We ran RPBE on r2SCAN geometries on the recoil ejection of Br from the surface of reconstructed bare m-HfO2 (001), with O swapped for 2 Br at 2.8 nm⁻² (kick along the outward normal to the Br atom, which has 1 Br-Hf bond to the surface and is outermost, 1.06 nm² cell at 0 K) (remark: not checked against measurements) and found that its unrelaxed removal energy of neutral Br (all atoms fixed) is 4.61 eV.
We ran r2SCAN meta-GGA on the recoil ejection of AlCl from the surface of rearranged amorphous Al2O3 with OH, then modified by replacing OH with Cl (5.4 per nm²) (kick along the outward normal to the group fragment of 1 Al and 1 Cl as a whole with ligands that it shared with its neighbours, which has 3 Al-O and 1 Cl-Al bonds to the surface and whose Al lies 3.80 Å below the highest atom, 1.11 nm² cell at 0 K) (remark: not checked against measurements; a learned potential made the glass) and found that its frozen-atom removal energy (to take neutral fragment of 1 Al and 1 Cl far away with every atom frozen) is 12.27 eV.
We ran PBEsol on r2SCAN geometries on the recoil ejection of O from the surface of 2×1-reconstructed Si0.5Ge0.5(100) with one H on each dimer atom, modified by adding O at 6.5 per nm² (kick along the outward normal to the O atom, which has 1 O-Ge and 1 O-Si bonds to the surface and lies 1.23 Å below the highest atom, 1.22 nm² cell at 0 K) (remark: not checked against measurements) and found that its unrelaxed removal energy of neutral O (all atoms fixed) is 8.23 eV.
When the recoil ejection of Al from the surface of bare Al(100) (kick along the outward normal to the Al atom, which has 12 Al-Al bonds to the surface and lies 2.03 Å below the highest atom, 1.27 nm² cell at 0 K) is calculated with PBEsol on r2SCAN geometries (remark: the same calculation in r2SCAN missed its lab check on differences between elements' cohesive energies; not converged with the k-mesh), the unrelaxed removal energy of neutral Al (all atoms fixed) is 5.00 eV.